Computed values

formula & symmetry & case & method & remark & result \\
\hline
Si(111), with one CH3 on each top Si atom & - & recoil ejection of H from the surface, outward normal impulse on an outermost hydrogen atom bound to 1 surface carbon atom, 1.15 nm² simulation cell at 0 K & r2SCAN molecular dynamics & this method missed its lab check on differences between elements' cohesive energies; from the kinematics of one elastic head-on hit from behind, so not a sputtering threshold & He ion energy required to give the threshold recoil in a head-on elastic collision 7.99 eV; Ne ion energy required to give the threshold recoil in a head-on elastic collision 28.3 eV; Ar ion energy required to give the threshold recoil in a head-on elastic collision 53.5 eV; Kr ion energy required to give the threshold recoil in a head-on elastic collision 109 eV; Xe ion energy required to give the threshold recoil in a head-on elastic collision 170 eV; electron energy Ee required to produce the threshold recoil in a head-on elastic collision 2.36 keV \\
cyclo[CH2CH2CH2CH2CH2] adsorbed on Rh(211) & - & - & rev-vdW-DF2 & - & adsorption-induced change in zero-point energy -0.07 eV; total net Bader charge summed over the adsorbate atoms 0.04 e; work-function difference between the surface with and without the adsorbate, one adsorbate per 1.07 nm² -0.64 eV; highest harmonic wavenumber of the adsorbate 2999 cm-1 \\
WF6 adsorbed on Si-terminated t-WSi2(112) & - & - & rev-vdW-DF2 & this method missed its lab check & adsorption energy E_ads (negative = bound) -0.97 eV; formation energy with W(s), HF(g) and H2(g) as reference states -3.73 eV \\
alpha-Al2O3 & R-3c & Ge on Al's site next to interstitial O, charge -3, atom: O with 4 Al at 1.88 to 1.92 Å and 4 O at 2.12 to 2.44 Å, part of the defect & r2SCAN & - & ground-state partial charge on oxygen from Bader analysis -1.66 e; defect-induced change in the Bader charge on oxygen 0.02 e \\
a-InGaZnO4 at a low density of 5.53 g/cm³ & - & O atom (bonded to 2 In and 1 Zn; 3.75 Å from the defect) at interstitial H (charge -1; as a hydroxyl; nearest metals In at 2.5 Å, Ga at 2.5 Å, Ga at 2.6 Å, Zn at 2.6 Å and In at 3.1 Å) & LAK on r2SCAN geometries & such values missed their lab check; a learned potential made the glass; metals trap two of the electrons, and in HSE06 such forms are almost never as stable as charge +1; includes a lasting rearrangement of the glass & C_Q(¹⁷O) 4.74 MHz \\
SiH2* ⟶ SiH* + H* at the Si-terminated (011) facet of PtSi (lattice constants b < a < c) & - & - & r2SCAN+rVV10//rev-vdW-DF2 & the same calculation in rev-vdW-DF2 missed its lab check & activation energy from the adsorbed reactant 0.65 eV \\
Ca–La pair (neutral atoms, isolated) & - & lowest electronic state identified & scalar-relativistic r2SCAN & - & energy separation of the two lowest-lying electronic configurations found at an internuclear distance of 0.25 Å 0.34 eV; energy separation of the two lowest-lying electronic configurations found at an internuclear distance of 0.4 Å 0.99 eV; energy separation of the two lowest-lying electronic configurations found at an internuclear distance of 0.5 Å 0.71 eV; energy separation of the two lowest-lying electronic configurations found at an internuclear distance of 1 Å 0.45 eV; energy separation of the two lowest-lying electronic configurations found at an internuclear distance of 1.1 Å 0.47 eV; energy separation of the two lowest-lying electronic configurations found at an internuclear distance of 1.2 Å 0.38 eV \\
a-Si3N4 surface at coverages of 4.3 nm⁻² for NH2 and 4.3 nm⁻² for NH & - & etch step (*N)3SiF + HF(g) + NH3(g) → (*N)2SiF2 + *NH + NH3(g) (HF breaking the Si-N back bond, with NH3 as the proton's relay), 1.16 nm² slab cell, reaction at the Si with starting bonds of 1.60 Å to F and 1.73, 1.76 and 1.78 Å to N, of which the 1.73 Å one is cleaved & rev-vdW-DF2//r2SCAN+rVV10 & r2SCAN+rVV10 missed its lab check on barriers; a higher saddle may lie on the way; its edge-sharing tetrahedra may be unusually reactive; one patch of a glass that a learned potential made; one site of one small amorphous model; other bonds change too; the surface is metastable, as it has a lower form & activation energy Ea with respect to the adsorbed reactant state 1.26 eV; transition-state energy relative to the separated reactants -0.24 eV; energy barrier for the reverse reaction, starting from an intermediate 0.62 eV; effective barrier (largest energy rise from an earlier to a later state along the pathway, including desorption) 1.31 eV \\
perovskite SrTiO3 with 4 Sr replaced by Ca in a supercell of 8 formula units & - & one quasi-random cell, (001) film clamped to the lattice of SrRuO3, space group Pm & r2SCAN+rVV10 & not checked against measurements; for one orientation of the dopants & Ca effective coordination number 8.1; maximum displacement d_max of Ca from its ideal site 0.51 Å; average bond length dav of Ti 1.937 Å; shortest nearest-neighbour bond length at Ti sites 1.817 Å; Ti effective coordination number 5.5; maximum displacement d_max of Ti from its ideal site 0.21 Å \\
hydroxyl-covered anatase TiO2(001) with a terminal OH density of 4.7 × 10¹⁴ cm⁻² & - & Cl atom (in Cl3Ti; bonded to Ti, and to Ti of the surface) of the adsorbed product of the step O-H* + TiCl4 → O-TiCl3* + HCl, coverage 0.78 × 10¹⁴ cm⁻² & PBEsol ΔSCF on r2SCAN+rVV10 geometries & its lab check passed, but had no case like this; the real surface's full reconstruction is left out; the product may have lower forms & Cl 2p3/2 BE (vs. E_vac of the adsorbate-free surface, one-point calibration to experiment) 204.16 eV \\
monoclinic HfO2(010) between TiN(001) electrodes with 3.7 more O per nm² & - & Ti on Hf's site (3.2 Å into the monoclinic HfO2(010) from the electrode's outer plane; nearest its centre are Ti at 0.0 Å, O at 1.8 Å and O at 1.9 Å) in a stack & PBEsol on r2SCAN geometries & atoms' shifts narrowly missed their lab check; one small model of the interface & defect-induced O 1s BE shift in the initial-state approximation (one atom, 1.8 Å from the defect center) 0.20 eV; change in O 1s binding energy on introducing the defect (initial-state model, single atom, lower in value of 2 kinds of site 1.9 Å from the defect centre) 0.19 eV; defect-induced O 1s BE shift without final-state effects (one atom 1.9 Å from the defect center, higher signed value of the 2 site types there) 0.33 eV; defect-induced O 1s BE shift in the initial-state approximation (one atom, 2.0 Å from the defect center) 0.09 eV; defect-induced O 1s BE shift in the initial-state approximation (one atom, 2.1 Å from the defect center) -0.03 eV; defect-induced O 1s BE shift in the initial-state approximation (one atom, 2.6 Å from the defect center) -0.28 eV \\
pristine (110) facet of Ta & - & ordered monolayer of the thiol C10H5F17S (R-SH → RS* + ½ H2, R = 1H,1H,2H,2H-perfluorodecyl), 2.61 × 10¹⁴ molecules/cm², 1 per cell & rev-vdW-DF2 & - & count of tail torsion angles in the gauche state 0 per cell; number of adsorbate–surface bonds averaged over the molecules 4 per molecule; bond length ⟨r(S_mol–Ta_surf)⟩ 2.59 Å \\